DFT results

vdW-DF-cx predicts that AuSnSb (space group P3m1) (external pressure of 3 GPa) has a lowest zone-center optical phonon frequency (negative if imaginary) of 105.5 cm^-1.
DFT (r2SCAN) predicts that Ga2Al2N3As (space group Cmm2) has an enthalpy of formation of -0.67 eV per atom.
HSE06+D3(BJ) predicts that ordered NbSe1.5Te0.5 (space group P-6m2) has a C33 of 78.08 GPa, a C44 of 13.64 GPa and a Poisson's ratio (Hill) of 0.331.
DFT (r2SCAN) gives Al3BSb2As2 (space group Amm2) a mass per unit volume of 4.277 g/cm³, an avg. NN distance r_NN of 2.373 Å, a cell length a of 4.026 Å, a b lattice parameter of 8.122 Å, a c lattice constant of 11.52 Å and a mean nearest-neighbour distance of Sb of 2.317 Å.
r2SCAN+SOC predicts that SrZn2PtGe (space group I4mm) (with the lattice vectors of SrMg2PtGe) has an electronic density of states near the Fermi level (within about 0.2 eV) of 0.460 states/eV per atom.
PET-MAD-S 1.6 (machine-learned potential) predicts that NaBaSF (space group P4/nmm) has a lowest zone-center optical phonon frequency (negative if imaginary) of 68.86 cm^-1.
DFT (r2SCAN) predicts that Mg2Cd5STe6 (space group R3m) has a hole effective mass (harmonic mean over directions) of 0.336 m0.
DFT (r2SCAN) predicts that Zn2SiS4 (space group Fd-3m) has an electron band mass of 0.20 m0.
hybrid DFT (HSE06) predicts that Zr3VIn2C2 (space group P3m1) has a volume per atom of 16.9 Å³/atom.
DFT (PBEsol) gives ordered Ba0.5Sr2.5SiO5 (space group Fmm2) (biaxial ε_∥ = -1.2%, (001) plane) an energy relative to the unstrained structure of 2.169 meV/atom and an average in-plane stress (tensile positive) of -2.033 GPa.
N12 predicts that NH4At (space group Imm2) (biaxial ε_∥ = +2%, (001) plane) has an energy relative to the unstrained structure of 0.455 meV/atom and an average in-plane stress (tensile positive) of 0.334 GPa.
HSE12 gives ScGe (space group P21/m) a volume per atom of 18.9 Å³/atom.